Calculated properties

At the RPA@r²SCAN level, BaMg2P2 in I4/mmm shows a formation energy from the elements of -1.1 eV atom⁻¹. At the r²SCAN level, Cr2Fe3Co2 in Cm (remark: doubtful: it relaxed to a cell whose proportions differ from the given one's by over 8%) shows a formation energy from the elements of 0.2 eV atom⁻¹. At the LDA level, KNaTlPO₄ in I4̄ (remark: doubtful: it includes the strain energy of another functional's geometry) shows a formation energy from the elements of -2.1 eV atom⁻¹. According to LDA, TiVB2 in P21/c (remark: doubtful: it includes the strain energy of another functional's geometry) has a formation energy from the elements of -0.9 eV atom⁻¹. At the MACE-MPA-0 (machine-learned potential) level, TaIrCo₄ in F4̄3m shows a formation energy from the elements of -0.2 eV atom⁻¹. According to r²SCAN, NaCa3Ta2O9 in P-3m1 has a formation energy from the elements of -2.8 eV atom⁻¹. At the RPA@r²SCAN level, YBi in Pm-3m shows a formation energy from the elements of -0.8 eV atom⁻¹. In experiments on YBi (NaCl type, Fm-3m), the formation enthalpy is -44 kcal/mol. According to SCAN, W2MoCo2Si4 in P3m1 (remark: doubtful: it includes the strain energy of another functional's geometry) has a formation energy from the elements of 0.0 eV atom⁻¹. At the OFR2 level, Pb2HgSeTe2 in I4/mmm (remark: doubtful: it includes the strain energy of another functional's geometry) shows a formation energy from the elements of -0.3 eV atom⁻¹. At the optB88-vdW level, Cu4Fe3Ni in P-4m2 (remark: doubtful: it includes the strain energy of another functional's geometry) shows a formation energy from the elements of 0.1 eV atom⁻¹. At the SCAN+rVV10 level, Zr₆GaN in R3̄ (remark: doubtful: it includes the strain energy of another functional's geometry) shows a formation energy from the elements of -0.7 eV atom⁻¹. According to GGA-PBEsol, Sr₂Fe₂BiAsN in Cm has a formation energy from the elements of -0.6 eV atom⁻¹.